At the DD-RSH-CAM level, an interstitial F atom (F<sub>i</sub>) in antimonselite (Sb<sub>2</sub>Se<sub>3</sub>) (remark: a lower state may be missing; this method missed its lab check) shows a transition level above valence band (+1/-1) of 0.40 eV and a transition level below conduction band (+1/-1) of 0.97 eV.
At the HSE06 level, an interstitial Li atom (Li<sub>i</sub>) in ordered Hf<sub>0.5</sub>Zr<sub>0.5</sub>O<sub>2</sub> (space group P2<sub>1</sub>) (ordered phase of the alloy) (remark: the carriers may be the host's own; a lower state may be missing; the host's gap may be too narrow; this method missed its lab check) shows a transition level above valence band (+1/0) of 5.11 eV and a transition level below conduction band (+1/0) of 0.63 eV.
According to DD-r2SCAN, C replacing B (CB) in zincblende BN (total magnetization (μB): 1 for q = 0, 0 for q = -1) (remark: one charge is never the lowest (negative U)) has a transition level above valence band (0/-1) of 5.52 eV and a transition level below conduction band (0/-1) of 1.16 eV.
According to DD-RSH-CAM, Ir replacing La (IrLa) in hexagonal La<sub>2</sub>O<sub>3</sub> (remark: spin-orbit coupling matters here, and is left out; less sure for a partly filled d or f shell; r2SCAN misplaces the host's 4f levels; a charge may not be stable; the host's gap may be too wide) has a transition level above valence band (+2/+1) of 2.32 eV, a transition level below conduction band (+2/+1) of 3.91 eV, a transition level above valence band (+1/0) of 2.53 eV and a transition level below conduction band (+1/0) of 3.71 eV.
According to HSE06, an interstitial Pt atom (Pt<sub>i</sub>) in trigonal YOF (remark: a lower state may be missing; spin-orbit coupling matters here, and is left out; less sure for a partly filled d or f shell; the host's gap may be too narrow; this method missed its lab check) has a transition level above valence band (+4/+2) of 1.76 eV, a transition level below conduction band (+4/+2) of 4.88 eV, a transition level above valence band (+2/0) of 3.11 eV and a transition level below conduction band (+2/0) of 3.53 eV.
According to DD-r2SCAN, the B-F pair (BBe–FO) in wurtzite BeO (lowest-energy configuration for each charge state) (remark: not checked against measurements) has a transition level above valence band (+1/0) of 7.69 eV, a pressure coefficient of the transition level's height above the valence band (+1/0) of 14 meV/GPa and a pressure coefficient of the transition level's depth below the conduction band (+1/0) of 37 meV/GPa.
At the r2SCAN with HSE06 band edges level, Ru replacing Zn (RuZn) in ordered Mg<sub>0.25</sub>Zn<sub>0.75</sub>Se (space group P-43m) (ordered phase of the alloy) (remark: less sure for a partly filled d or f shell; the host's gap may be too narrow) shows a transition level above valence band (+2/+1) of 0.58 eV, a transition level below conduction band (+2/+1) of 2.06 eV, a transition level above valence band (+1/0) of 1.02 eV, a transition level below conduction band (+1/0) of 1.62 eV, a transition level above valence band (0/-1) of 2.09 eV and a transition level below conduction band (0/-1) of 0.55 eV.
At the HSE06 level, Gd on Al's site in zinc-blende AlP (space group F-43m) (remark: a charge may not be stable; 4f levels left out) shows a transition level above valence band (+1/0) of 0.23 eV and a transition level below conduction band (+1/0) of 2.05 eV.